Simulation summary

CaIr2SiP (I4mm, #107), lattice parameters set to CaCo2SiP values / r2SCAN meta-GGA / density of states within about 0.2 eV of the Fermi level: 0.303 states/eV per atom / Drude plasma energy (mean over directions): 4.633 eV / Drude plasma energy (in the basal plane): 4.129 eV / Drude plasma energy (along c): 5.504 eV / resistivity times mean free path, ρλ (mean over directions): 15.23 10⁻¹⁶ Ω m² / resistivity times mean free path, ρλ (in the basal plane): 18.09 10⁻¹⁶ Ω m²
CrMnAl (I4mm, #107) / MACE-MPA-0 (machine-learned potential) / elastic constant C44: 116.1 GPa / Poisson's ratio (Hill average): 0.230 / longitudinal speed of sound in a polycrystal: 6.812 km/s / transverse speed of sound in a polycrystal: 4.032 km/s / elastic Debye temperature: 577.9 K
alpha-tin(II) selenide, [100] axis strained uniaxially by -1.6% / rVV10 (remark: without LO-TO splitting) / top optical phonon: 177 cm-1
VW3 (P4/mmm, #123) / DFT (PBEsol) (remark: without LO-TO splitting) / top optical phonon: 294 cm-1
MgCdZn2S4 (P3m1, #156) / DFT (PBEsol) / mean electron mass: 0.18 m_e
Ag4CuNCl2 (Immm, #71) / DFT (PBEsol) / density of states within about 0.2 eV of the Fermi level: 0.144 states/eV per atom
ZrTi4Mn (P-1, #2) / r2SCAN+rVV10 / volume: 17 Å³/atom
NbIr3 (R-3m, #166) / r2SCAN meta-GGA / density of states within about 0.4 eV of the Fermi level: 0.392 states/eV per atom / shear modulus (Hill average): 224.5 GPa / Young's modulus (Hill average): 552.3 GPa / elastic constant C11: 665.4 GPa / elastic constant C12: 193.8 GPa / elastic constant C13: 164.1 GPa
Cu2CdSnTe4 (I-42m, #121) / vdW-DF2 / volume: 34 Å³/atom
Ta2CrRu (P4/mmm, #123) / r2SCAN meta-GGA / density of states within about 0.2 eV of the Fermi level: 0.315 states/eV per atom / mean Fermi velocity: 3.981 10⁵ m/s
NbCu (P4/mmm, #123) / PET-OMat-S (machine-learned potential) (remark: without LO-TO splitting) / top optical phonon: 225 cm-1
As2TeSeCl2 (P-1, #2) / optB88-vdW / energy of formation: -0.5 eV/atom